At the rev-vdW-DF2 level, solid Ti(C9H19O4Si2)2(OSiMe3)2 (C9H19O4Si2 has SMILES C[Si](C)(C)OC(=O)C=C([O-])O[Si](C)(C)C) (molecular crystal, space group C2/c, 2 formula units per primitive cell, hypothetical packing copied from the Zr analogue) shows an average length of the Ti–O bonds of 1.973 angstrom, a shortest intermolecular d(H···H) of 2.28 angstrom, an intermolecular d_min(C···H) of 2.87 angstrom and an intermolecular d_min(O···H) of 2.69 angstrom.